transition-state theory with Eckart tunneling on ωB97M-V//ωB97X-D3(BJ) run on gas-phase conversion of Sn(OH)2Cl2 to Sn(OH)3Cl via protonolysis by H2O with release of HCl (remark: this method missed its lab check on rates) finished: log10 of the reaction probability per collision (100 °C, high-pressure limit) = -10.7, log10 of the reaction probability per collision (200 °C, high-pressure limit) = -9.5, log10 of the reaction probability per collision (300 °C, high-pressure limit) = -8.7, log10 of the reaction probability per collision (400 °C, high-pressure limit) = -8.1
r2SCAN run on amorphous In-Ga-Zn oxide (In:Ga:Zn = 3:1:2), O atom (bonded to 2 In and 2 Zn; 2.67 Å from the defect) at an O vacancy (charge 0; the missing O was bonded to 3 In and 1 Ga; nearest metals In at 1.9 Å, In at 2.1 Å, In at 2.3 Å, Ga at 2.9 Å and Zn at 3.3 Å) (remark: such values missed their lab check; a learned potential made the glass) finished: quadrupole coupling C_Q of ¹⁷O = 2.24 MHz, field-gradient asymmetry η = 0.60
r2SCAN+rVV10 run on fluorinated anatase TiO2(101), with 5.2 terminal F and 5.2 bridging F per nm², after adsorbing 1.7 HF per nm², removal of one surface atom as TiF4(g), 1.16 nm² cell (remark: not checked against measurements; a rebuilt layer, which a real surface needn't reach; an upper bound) finished: removal energy (at the easiest site found, with any ligands taken from the surface) = 1.66 eV
r2SCAN run on tetragonal strontium titanate, Al_{Ti}-Nb_{Ti}, charge 0 finished: Bader charge of Sr (mean over 3 atoms 4.7 Å from the defect's centre) = 1.62 e